DFT results

Calculations on NiPdP$_4$ in P2$_1$/c with HSE yield a calculated band gap of 0.0 eV.
With r²SCAN, we obtain for Ni7Pt24Pb in Pm-3m a calculated band gap of 0.0 eV.
Calculations on selenium dioxide (SeO$_2$) in Pbca with G0W0 with spin-orbit coupling yield a calculated band gap of 4.2 eV.
With GW (G0W0 from r2SCAN), we obtain for sulvanite-type Cu3VTe4 in P-43m (start: r²SCAN) a calculated band gap of 1.2 eV.
In experiments on B6As (R-3m), the band gap is 3.47 eV. Calculations on B6As in R-3m with r²SCAN yield a calculated band gap of 2.9 eV.
With HSE, we obtain for RbZn$_3$RhSe$_5$ in R3m a calculated band gap of 2.1 eV.
With r²SCAN, we obtain for CuAu$_5$ in Imm2 a calculated band gap of 0.0 eV.
Calculations on Sc$_2$HfCo$_4$Ge$_2$Si$_2$ in Immm with r²SCAN yield a calculated band gap of 0.0 eV.
Calculations on tetragonal strontium carbide with DD-RSH-CAM with spin-orbit coupling yield a calculated band gap of 4.5 eV.
With HSE, we obtain for Hf$_2$Pt$_2$AlSb in I-42d a calculated band gap of 1.4 eV.
Calculations on La$_3$InO$_6$ in Cmc2$_1$ with r2SCAN+rVV10 yield a calculated band gap of 3.2 eV.
Calculations on Ag$_{20}$Bi$_2$RhThF$_{32}$ in I-42m with HSE yield a calculated band gap of 1.9 eV.
Calculations on CuNbF$_8$ in P-1 with HSE yield a calculated band gap of 2.9 eV.
Calculations on La3Cu3Bi4 in I-43d with HSEsol yield a calculated band gap of 0.5 eV.
With r²SCAN, we obtain for LiAg$_3$Ti$_2$O$_6$ in C2/m a calculated band gap of 1.7 eV.
Calculations on BiSb$_4$Te$_2$ in R-3m with vdW-DF-cx yield a calculated band gap of 0.0 eV.
Calculations on Ba$_2$ScS$_3$ in C2/m with HSE yield a calculated band gap of 0.0 eV.
When Bi2MgO6 (P42/mnm) is measured, the optical gap is 1.61 eV (diffuse reflectance). With HSE, we obtain for magnesium bismuthate (Bi$_2$MgO$_6$) in P4$_2$/mnm a calculated band gap of 1.0 eV.
With HSE, we obtain for Sr$_2$CoMnSi$_2$O$_{10}$ in P2$_1$/c a calculated band gap of 1.6 eV.
Calculations on Sn$_2$W$_8$Se$_{11}$S$_{12}$ in P-3 with G0W0 with spin-orbit coupling yield a calculated band gap of 0.8 eV.
With HSE, we obtain for RbYThTiO$_6$ in P4/nmm a calculated band gap of 3.2 eV.
Calculations on Cu$_{16}$Cd$_7$ZnSi$_8$Te$_8$S$_{24}$ in Cm (spin-paired calculation) with r2SCANh yield a calculated band gap of 1.7 eV.
Calculations on Cd$_3$SnP$_2$Se$_2$ in P-4m2 with HSE yield a calculated band gap of 0.9 eV.
With r2SCANh, we obtain for TlAg$_{12}$Ga$_5$B$_6$O$_{24}$ in C2 a calculated band gap of 1.4 eV.
With r2SCAN+rVV10, we obtain for CrW$_2$Mo$_2$O$_{15}$ in P-1 a calculated band gap of 2.2 eV.
As measured, Bi2Ti4O11 (C2/c) has an optical gap of 3.24 eV (monoclinic, powder, UV-Vis diffuse reflectance). Calculations on α-bismuth tetratitanate with r²SCAN yield a calculated band gap of 2.5 eV.
Calculations on Mo$_3$S$_8$ in P3m1 (start: r²SCAN) with GW (G0W0 from r2SCAN) yield a calculated band gap of 2.0 eV.
Experiment gives TiO2 (anatase, I41/amd) a band gap of 3.2 eV. Calculations on titanium dioxide (TiO$_2$) in P2$_1$/c with HSE yield a calculated band gap of 3.9 eV.
Calculations on Zr$_2$Fe$_2$GeSi in P-6 with r²SCAN yield a calculated band gap of 0.0 eV.
Experimentally, Ga2S3 (Cc) has a band gap of 3.4 eV. Calculations on gallium(III) sulfide (Ga$_2$S$_3$) in Imm2 with DD-RSH-CAM with spin-orbit coupling yield a calculated band gap of 3.1 eV.
Measurements on TlBiS2 (R-3m) find a band gap of 0.4 eV. With HSE06 with spin-orbit coupling, we obtain for thallium bismuth sulfide (TlBiS$_2$) in P6$_3$/mmc a calculated band gap of 0.5 eV.
With HSEsol, we obtain for Mg$_5$O$_4$Te in C2 a calculated band gap of 2.5 eV.